Compound; Space group; Theory; Remark; E_form [eV per atom]
GaInO3; R32; LDA; doubtful: it includes the strain energy of another functional's geometry; -1.99
B2PN; P-4m2; r²SCAN; -; -0.36
Ga2AlN2Sb; I-4m2; PET-MAD-S 1.6 (machine-learned potential); -; -0.44
MgPbO2; P4mm; MACE-MPA-0+D3(BJ) (machine-learned potential); -; -1.81
Ge3CoP3; P21; GGA-PBE; -; -0.21
Mg5S3Se2; R3m; PET-MAD-S 1.6 (machine-learned potential); -; -1.58
RuCu4Al7; Pmmm; LDA; doubtful: it includes the strain energy of another functional's geometry; -0.11
Pb2SbAuTe5; P3m1; LDA; -; -0.13
BaCuNiAs2; I-4m2; GGA-PBE; -; -0.57
Ni8GeSi7; Pm; PET-OMat-S (machine-learned potential); -; -0.45
MnP-type PdGe; -; GGA-PBEsol; -; -0.50
ScInO3; Cm; LDA; doubtful: it includes the strain energy of another functional's geometry; -2.83
InBN2; P3m1; PET-OMat-S (machine-learned potential); -; 0.14
Ag2VF6; P-3m1; PBE+D3(BJ); -; -1.87
Ti2IrCu; P4/mmm; PET-OMat-S (machine-learned potential); -; -0.48
CdHgS2; Cm; GGA-PBE; doubtful: it includes the strain energy of another functional's geometry; -0.41